Calculated properties

We ran r²SCAN+rVV10 on amorphous Si2N2O with 1.7 NH2, 3.4 OH and 3.4 NH per nm², after adsorbing 6.8 HF per nm² (1.18 nm² cell) (remark: a rebuilt layer, which a real surface needn't reach; from a provisional projection; one patch of a glass that a learned potential made; the starting surface has a lower form) and found that its mean ICOHP of the intact back bonds to N, O before the modification (surface Si bonded to 1 F of the added atoms) is -8.34 eV and its mean ICOHP of the intact back bonds to N, O after the modification (surface Si bonded to 1 F of the added atoms) is -8.80 eV.